compound & symmetry & system & functional & result \\
\hline
RhIr5B4 & C2/m & - & r2SCAN & Fermi-level density of states g(E_F) in the presence of SOC 0.35 per eV per atom; cohesive energy E_c including the spin-orbit interaction 6.44 eV/atom \\
RhZn5 & Immm & - & r2SCAN & maximum ρλ over the transport axes 26.4 ×10⁻¹⁶ Ω m² \\
Sn4Ir2La3 & #12 & - & r2SCAN & rigidity modulus 36.1 GPa; elastic modulus (E) 93.8 GPa; Poisson's ratio 0.30; crystal density 8.98 g/cc; bulk modulus −V(∂P/∂V) 76.5 GPa; universal elastic anisotropy (A_U) 1.3 \\
Nb2AgLaO7 & #119 & - & r2SCAN & Nb 4d orbital occupancy per atom 2.5; band center ε_4d − E_VBM of occupied Nb states -4.50 eV; O 2p orbital occupancy per atom 4.8; band center ε_2p − E_VBM of occupied O states -3.05 eV \\
Ga2Co3Y & #191 & - & r2SCAN & closest Co–Co contact distance 2.40 Å; shortest Co–Ga distance 2.46 Å; shortest Y–Co distance 2.82 Å \\
BiRuY4 & #15 & - & r2SCAN & shortest Y–Ru distance 2.85 Å; shortest Y–Bi distance 3.24 Å \\
Au2RbCs3H6 & #164 & - & r2SCAN+rVV10 & effective mass of electrons in the (001) plane 1.9 mₑ; electron mass parallel to the c-axis 0.78 mₑ \\
PdRhMg4Ge2 & #187 & - & r2SCAN & hyperbolic spectral bandwidth Δ(ħω) 0.30 eV; ⟨ε_2^inter⟩ (800–2500 nm) 18 \\
MgNiSn & Pnma & - & r2SCAN & maximum ρλ over the transport axes 18.3 ×10⁻¹⁶ Ω m² \\
InLi5O4 & #10 & - & r2SCAN + SOC & SOC-corrected r2SCAN band gap 4.02 eV \\
In6Au4Rb & #187 & - & r2SCAN & real permittivity ε′ at 633 nm -17; imaginary relative permittivity (2nk) at 633 nm 18 \\
ScRh3C & Pm-3m & - & r2SCAN & bare plasma frequency ω_pl 1.00 eV; rms electron group velocity at E_F 2.78 ×10⁵ m/s; resistivity–mean free path product (ρλ) 169 ×10⁻¹⁶ Ω m² \\
Sr2PdO4 & I4/mmm & - & r2SCAN & volume per atom 13.9 Å³ per atom \\
Eu8C4N7I9 & #156 & Mössbauer signal from 151Eu nuclei & r2SCAN+rVV10 & average isomer shift relative to EuF3 -13.1 mm/s \\
Pd2AsO4 & #2 & - & HSE06 & calculated E_g 0.00 eV \\
Cs3SbO4 & #62 & - & r2SCAN+rVV10 & stiffness coefficient c44 13.7 GPa; stiffness coefficient c55 10.8 GPa; stiffness coefficient c66 14.7 GPa \\
Ag5Eu & #191 & - & r2SCAN & luminous transmittance T_lum for a 10 nm thin film 47 %; hyperbolic spectral bandwidth Δ(ħω) 0.00 eV; ⟨ε_2^inter⟩ (800–2500 nm) 27 \\
BiSc4TeSe2 & P2/m & - & r2SCAN & enthalpy of formation -1.42 eV/atom \\
Co8Mn4Sm & #139 & - & r2SCAN & V_zz(Mn) 3.85 ×10²¹ V/m²; EFG asymmetry (Mn) 0.56; Mn quadrupolar coupling constant C_Q (absolute value) 30.7 MHz; maximum manganese nuclear quadrupole resonance (NQR) frequency 8.73 MHz \\
Ga5Fe2Y4 & #10 & - & r2SCAN & logarithmic volume derivative of the magnetic moment 0.77; bulk modulus −V(∂P/∂V) 71.4 GPa \\
ZnCoFe2N & #123 & - & r2SCAN + SOC & MCA constant 2.61 MJ/m³; magnetic anisotropy energy (MAE) 0.29 meV per magnetic atom; μ₀H_K 5.1 T; magnetic hardness parameter κ 1.40; theoretical maximum energy product 334 kJ/m³; spin-only saturation magnetization μ₀M_s 1.30 T \\
Sc3CuAg2 & P4/mmm & - & r2SCAN & ⟨V_Bader⟩(Sc) 12.0 Å3; ⟨V_Bader⟩(Cu) 23.4 Å3; ⟨V_Bader⟩(Ag) 27.1 Å3 \\
Sn3MnCu13S16 & #218 & - & r2SCAN & net magnetic moment μ 0.00 μB/atom \\
Ir2MoTa & #123 & - & r2SCAN & ⟨V_Bader⟩(Ta) 12.2 Å3; ⟨V_Bader⟩(Mo) 13.3 Å3; ⟨V_Bader⟩(Ir) 17.8 Å3 \\